Calculated properties

HgZnCdSe3 (Cc), -1% uniaxial strain along [010] by DFT (PBEsol) => lowest q = 0 optical phonon frequency ν<sub>opt</sub> (minus sign if imaginary) 26.77 cm⁻¹
Ag2GaSn (P4/mmm) by MACE-MPA-0 (machine-learned potential) => lowest q = 0 optical phonon frequency ν<sub>opt</sub> (minus sign if imaginary) 43.54 cm⁻¹
rhombohedral In<sub>2</sub>BiS (R-3m) by HSE06 hybrid DFT (remark: doubtful: it relaxed to a cell whose proportions differ from the given one's by over 8%) => lowest q = 0 optical phonon frequency ν<sub>opt</sub> (minus sign if imaginary) 71.40 cm⁻¹
hexagonal BN (P-6m2), -4.5% [1-100] uniaxial strain by rev-vdW-DF2 => lowest q = 0 optical phonon frequency ν<sub>opt</sub> (minus sign if imaginary) 41.49 cm⁻¹
TiAg2Al (Fm-3m) by MACE-MPA-0 (machine-learned potential) => lowest q = 0 optical phonon frequency ν<sub>opt</sub> (minus sign if imaginary) 105.6 cm⁻¹
trigonal BaZrV<sub>2</sub>O<sub>8</sub> (P-3m1) by DFT (PBEsol) => lowest q = 0 optical phonon frequency ν<sub>opt</sub> (minus sign if imaginary) -31.69 cm⁻¹, ⟨ε<sub>∞</sub>⟩ 4.035, long-wavelength refractive index n<sub>∞</sub> averaged over polarisation directions 2.009, birefringence Δn (n<sub>e</sub> − n<sub>o</sub>) -0.095
triclinic MgGa<sub>2</sub>Se<sub>3</sub>Te (P1), uniaxial strain ∥ [010]: +1.5%, transverse dimensions constant by DFT (PBEsol) => lowest q = 0 optical phonon frequency ν<sub>opt</sub> (minus sign if imaginary) 65.06 cm⁻¹, ⟨ε<sub>∞</sub>⟩ 7.409, long-wavelength refractive index n<sub>∞</sub> averaged over polarisation directions 2.722
tetragonal Li<sub>2</sub>O (P4<sub>2</sub>/mnm), +1.5% [100] uniaxial strain by DFT (PBEsol) => lowest q = 0 optical phonon frequency ν<sub>opt</sub> (minus sign if imaginary) 150.0 cm⁻¹, average κ<sub>L</sub> at 300 K 18.35 W/(m·K), 300 K lattice thermal conductivity (LTC) transverse to the c axis 14.85 W/(m·K), κ<sub>ph</sub> ∥ c at 300 K 25.37 W/(m·K), direction-averaged lattice contribution to the thermal conductivity at 300 K with every element isotopically pure 18.92 W/(m·K)
Ta2Mo2S7Se (P3m1) by r²SCAN+rVV10 => lowest q = 0 optical phonon frequency ν<sub>opt</sub> (minus sign if imaginary) 19.94 cm⁻¹
Hg4ZnS5 (I-4m2), -0.5% uniaxial strain along [100] by DFT (PBEsol) => lowest q = 0 optical phonon frequency ν<sub>opt</sub> (minus sign if imaginary) 20.96 cm⁻¹
Cd4Zn4S7Se (P3m1) by r2SCAN meta-GGA => lowest q = 0 optical phonon frequency ν<sub>opt</sub> (minus sign if imaginary) 20.49 cm⁻¹
tetragonal Sr<sub>2</sub>CuZnO<sub>4</sub> (P4/mmm), under biaxial strain of +1% in the (001) plane by DFT (PBEsol) => lowest q = 0 optical phonon frequency ν<sub>opt</sub> (minus sign if imaginary) 42.63 cm⁻¹
B19 WIr (Pmma), under biaxial strain of -0.75% in the (010) plane by DFT (PBEsol) => lowest q = 0 optical phonon frequency ν<sub>opt</sub> (minus sign if imaginary) 104.2 cm⁻¹
AlB2-type ScB<sub>2</sub> (P6/mmm), under biaxial strain of +0.8% in the (0001) plane by PET-OMat-S (machine-learned potential) => lowest q = 0 optical phonon frequency ν<sub>opt</sub> (minus sign if imaginary) 404.8 cm⁻¹
rutile MoO<sub>2</sub> by DFT (PBEsol) => lowest q = 0 optical phonon frequency ν<sub>opt</sub> (minus sign if imaginary) 145.8 cm⁻¹
tetragonal HfZrO<sub>4</sub> (I4<sub>1</sub>/a) by DFT (PBEsol) => lowest q = 0 optical phonon frequency ν<sub>opt</sub> (minus sign if imaginary) 83.70 cm⁻¹, average κ<sub>L</sub> at 300 K 3.783 W/(m·K), 300 K lattice thermal conductivity (LTC) transverse to the c axis 4.039 W/(m·K), κ<sub>ph</sub> ∥ c at 300 K 3.272 W/(m·K), direction-averaged lattice contribution to the thermal conductivity at 300 K with every element isotopically pure 3.788 W/(m·K)
cubic NiZnTe (F-43m) by MACE-MPA-0 (machine-learned potential) => lowest q = 0 optical phonon frequency ν<sub>opt</sub> (minus sign if imaginary) 130.5 cm⁻¹
orthorhombic NbCr<sub>2</sub>C<sub>2</sub>N (Amm2) by DFT (PBEsol) => lowest q = 0 optical phonon frequency ν<sub>opt</sub> (minus sign if imaginary) 282.1 cm⁻¹
monoclinic Sr<sub>4</sub>As<sub>2</sub>ClBr (P2/m) by PET-MAD-S 1.6 (machine-learned potential) => lowest q = 0 optical phonon frequency ν<sub>opt</sub> (minus sign if imaginary) 42.56 cm⁻¹
orthorhombic YPt (Cmcm) by SG4 => lowest q = 0 optical phonon frequency ν<sub>opt</sub> (minus sign if imaginary) 78.52 cm⁻¹
rhombohedral Mg<sub>3</sub>CdSTe<sub>3</sub> (R3m) by r2SCAN meta-GGA => lowest q = 0 optical phonon frequency ν<sub>opt</sub> (minus sign if imaginary) 51.05 cm⁻¹, ⟨ε<sub>∞</sub>⟩ 5.261, long-wavelength refractive index n<sub>∞</sub> averaged over polarisation directions 2.294, birefringence Δn (n<sub>e</sub> − n<sub>o</sub>) -0.046
orthorhombic TaNb<sub>3</sub>Ni<sub>2</sub> (Amm2) by HSE06 hybrid DFT => lowest q = 0 optical phonon frequency ν<sub>opt</sub> (minus sign if imaginary) 116.9 cm⁻¹
barium iridium zinc oxide (Ba2IrZnO6) (Fm-3m), at 3 GPa by r2SCAN meta-GGA (remark: not the ground state) => lowest q = 0 optical phonon frequency ν<sub>opt</sub> (minus sign if imaginary) 125.3 cm⁻¹
GeO2 (Pbca), on the lattice of TiO2 by DFT (PBEsol) => lowest q = 0 optical phonon frequency ν<sub>opt</sub> (minus sign if imaginary) 119.8 cm⁻¹